Computed values

Within HISS, a Ge dangling bond (backed by two Ge and one O) with added O near the interface of GeO2 on Ge(001) (0.8 Å into the Ge from interface 1) (remark: one site in one model; the site was built around H, so may be tight; a lower structure may be missing; the passivant also bonds to other atoms; includes a wider rearrangement of the stack; not checked against measurements) is found to have a detachment energy of oxygen as a free atom, with the charge state staying at +1 of 5.05 eV, a detachment energy of oxygen as a free atom, with the charge state staying at 0 of 4.74 eV and a dissociation energy to release a free O atom with the Fermi level at the VBM of Ge (positive if bound) of 5.05 eV.
a C dangling bond with three Si neighbors and an added O atom near the polar 4H-SiC/SiO2 interface (0.9 Å into the 4H-SiC from interface 2, the C face, (000-1), of 4H-SiC against SiO2) was studied in HSE06 (remark: one site in one model; the site was built around H, so may be tight; a lower structure may be missing; the passivant also bonds to other atoms; not checked against measurements), where its detachment energy of oxygen as a free atom, with the charge state staying at -1 equals 3.73 eV and its binding energy relative to an isolated O atom with the Fermi level at the conduction band minimum of 4H-SiC (positive = bound) equals 3.73 eV.